Calculated properties

formula & symmetry & functional & remark & energy of mixing from SrTiO3 and BaTiO3 in the R-3c structure [meV/atom] \\
\hline
barium strontium titanium oxide (BaSrTi$_{2}$O$_{6}$) & Fm-3m, No. 225 & HSE06 & doubtful: the cell and its end members may not have kept one structure & 6.905 \\